HfO₂ in the polar orthorhombic phase (space group Pca2_1, No. 29) with uncompensated V_O on 3.12% of O sites, epitaxially constrained to the polar phase's -2% biaxially strained (111) plane, in its own most stable orientation, Hf₃₂O₆₂ cell by r2SCAN+rVV10 => crystal volume per cation-sublattice site 32.13 Å^3, (σxx + σyy)/2 with z along the plane normal, tensile positive -8.9 GPa
clean NiAl(110), etch step CH3F(g) → CH3 (on 1 Al and 2 Ni) + F (on 1 Al) (CH3F breaking its C-F bond), 0.92 nm² supercell by rev-vdW-DF2//r2SCAN+rVV10 (remark: not checked against measurements) => ΔE‡ relative to the adsorbed state 0.70 eV, energy of the transition state relative to the isolated reactants 0.46 eV, barrier height for the reverse reaction 1.92 eV, overall barrier (largest rise from any state to a later one) 0.70 eV
gas-phase dissociative ionization e⁻ + AsH(OMe) → As(OMe)⁺ + H + 2 e⁻ by B2GP-PLYP-D3(BJ)//ωB97X-D3(BJ) (remark: not checked against measurements) => 0 K thermochemical threshold energy 10.68 eV
a single Cu adatom on Mo(110), with half a layer of O in threefold hollows (2×1) by RPBE (remark: the same calculation in r2SCAN+rVV10 missed its lab check on barriers) => hopping barrier along the easiest diffusion direction 0.262 eV, Ed (hopping, second easiest direction) 1.286 eV
C (Fd-3m), As on C's site by r2SCAN => r_min(As–C), charge state q = +1 1.76 Å, distance of the As atom from the lattice site, charge +1 0.00 Å, r_min(As–C), charge state q = 0 1.76 Å, distance of the As atom from the lattice site, charge 0 0.00 Å
bond-scission step SiCl₃N(C(CH₃)(NCH(CH₃)₂))(CH(CH₃)₂)(ad) → Cl(ad) + SiCl₂N(C(CH₃)(NCH(CH₃)₂))(CH(CH₃)₂)(ad) on the Si-terminated (111) facet of CoSi₂ by harmonic transition-state theory on rev-vdW-DF2 (remark: this method missed its lab check on barriers; a lower, chelated state may have been missed) => log₁₀ of the forward rate constant kf (s⁻¹) at 200 °C 0.7, log₁₀ of the forward rate constant kf (s⁻¹) at 300 °C 2.7, log₁₀ of the forward rate constant kf (s⁻¹) at 400 °C 4.2
gas-phase abstraction TS for VCl₄ + H → VCl₃ + HCl, along the triplet reaction path by ωB97X-D3(BJ) => absolute frequency of the imaginary mode 1008 1/cm, net Hirshfeld charge on the first reactant moiety -0.04 e, α minus β electron population on the first reactant's atoms 1.27
180° domain wall on (100) in ferroelectric orthorhombic Pca2_1 HfO₂ with N substituted for O at the wall, with the tetragonal pattern reversed and the polar layers in register, charge -1, defect at (0.25, 0.25, 0.25) of the non-polar parent's cell, 4-fold O site, one defect per 51 Å² of wall by r2SCAN+rVV10 (remark: not checked against measurements; uncorrected for its images' field, which can attract the wall) => Eb to the domain wall (positive if attractive) -0.007 eV, energy difference between the two domains (absolute value) 0.001 eV
H/Si(100)-(2×1) at one H per dimer atom, reaction [C4H9O3P]H* + HfCl4 → [C4H9O3P]HfCl3* + HCl at a full inhibitor layer of butylphosphonic acid (bound by BuPO3H2 + H* → PC4H10O3* + H2; 5.1 per nm²), surface cell area 1.18 nm² by rev-vdW-DF2//r2SCAN+rVV10 (remark: not checked against measurements; a chelated product may be lower) => reaction energy from the separated reactants to the separated products 2.16 eV
amorphous SiO2, reaction Si-O + HBr → Si-Br + H-O of one molecule with one Si-O bond, at one 1.6 Å bond picked as typical, with the attacked Si bonded to 4 O, and the leaving O to 2 Si at an angle of 165° to the bond by rev-vdW-DF2 on r2SCAN+rVV10 geometries (remark: the same calculation in r2SCAN+rVV10 missed its lab check on reaction energies; a learned potential made the glass; the attacked bond doesn't fully break) => ΔrE relative to the infinitely separated molecule and glass, negative if exoergic 1.27 eV
amorphous In-Ga-O with In:Ga = 2:1, In atom (bonded to 6 O; 3.70 Å from the defect) at an O vacancy holding one H (charge +1; as H on metal; the missing O was bonded to 1 In and 2 Ga; nearest metals Ga at 2.1 Å, Ga at 2.5 Å, In at 3.1 Å, Ga at 3.2 Å and Ga at 3.6 Å) by r2SCAN (remark: such values missed their lab check, which had only other elements; a learned potential made the glass) => ¹¹⁵In C_Q -124 MHz, asymmetry ηQ of the quadrupole coupling tensor 0.81
amorphous HfF₄ model, reaction Hf* + 4 F* + 2 SiH4(g) → Hf vacancy + HfH2F2(g) + 2 SiH3F(g) at a top Hf atom (originally bonded to 6 F), 1.39 nm² supercell by HSE06-D3(BJ)//r2SCAN+rVV10 (remark: r2SCAN+rVV10 missed its lab check on which materials etch; one site of one small amorphous model) => overall reaction energy per atom removed 4.83 eV